Computed values

compound & system & functional & remark & result \\
\hline
OH adsorbed on β-Si3N4(0001) with 6.0 OH and 6.0 NH per nm² & coverage 0.67 per nm², reacted: OH2 (with H from the surface, unbound) & RPBE-D3//r2SCAN+rVV10 & not checked against measurements; the surface is metastable, as it has a lower form; other products may be lower & reactive adsorption energy E_ads vs. gas-phase adsorbate (more negative = stronger binding) -1.33 eV \\
amorphous In-Ga-Zn oxide (In:Ga:Zn = 1:3:2) & O atom (bonded to 1 Ga and 2 Zn at 1.81 to 1.94 Å), defect-free, quenched sample 3 & r2SCAN with semicore states & such values missed their lab check; a learned potential made the glass & C_Q(¹⁷O) 5.02 MHz \\
Ti solute at the Σ7(321)[1̄11] STGB of fcc Rh & one solute per 0.81 nm² of boundary area & r²SCAN & only its sign was checked against measurements; the host has moments that may be an artifact & solute-induced change in the work of separation per solute atom in the Rice-Wang model, lowest-energy site on either fracture surface (negative = embrittling) -0.30 eV; solute-induced change in work of separation, with the solute at its most stable site on either fracture surface -0.06 J m-2 \\
F-substituted α-cristobalite SiO₂(101) (4.9 F/nm² before substitution, 3.7 O/nm² removed, 2 F added per O removed) & 1.63 nm² supercell & r2SCAN+rVV10 & from a provisional projection & average ICOHP of the F-Si bonds for added F coordinated to 1 Si -9.16 eV; mean F-Si bond order (ICOBI) for added F bonded to 1 Si 0.68 \\